bare Cu(111), surface Cu atom (bonded to 9 Cu, and to S of the adsorbate; 0.1 Å above the adsorbate-free surface's top heavy atom) beside intact adsorbed PhSH, coverage 1.14 per nm² by RPBE ΔSCF on r2SCAN+rVV10 geometries (remark: its lab check passed, but had no case like this) => Cu 2p3/2 binding energy (referenced to the Fermi level, calibrated to one measured line) 932.78 eV, ΔBE(Cu 2p3/2) vs. the substrate peak -0.03 eV